DFT results

[r2SCAN+rVV10] Bi₃Ca₆O₂ (space group I4/mmm) (remark: metallic, and in good metals electrons carry most of the heat): B/G = 2.29, longitudinal sound velocity vL = 3.86 km/s, transverse elastic wave velocity vt = 2.03 km/s, average sound velocity = 2.27 km/s, Debye temp. = 228 K, κ_min = 0.50 W/(m·K)
[r2SCAN shifted to the HSE06 gap] Ag₈S₆Ti (space group Pmn2₁): refractive index at 589 nm for light polarized along a = 3.46, real part of the refractive index for E ∥ b at 589 nm = 3.37, index of refraction for c-polarized light (589 nm) = 3.60
[r2SCAN] Ir₂MgZr₂ (space group P4/mbm): average QTAIM charge of Mg = 1.39 e, average QTAIM charge of Zr = 1.64 e, average QTAIM charge of Ir = -2.34 e
[r2SCAN] Au₃Ba₈ (space group R3̄): cell volume per atom = 49.0 Å3/atom